Calculated properties

formula & space group & functional & result \\
\hline
Cu15Mg6Cd4Sb5O30 & P-1 & HSE06 & computed minimum direct energy gap 1.83 eV; computed band gap with SOC 1.83 eV \\
Cd3ZnTe4 & I-42m & HSE06 & computed E$_{gap}$ 1.68 eV \\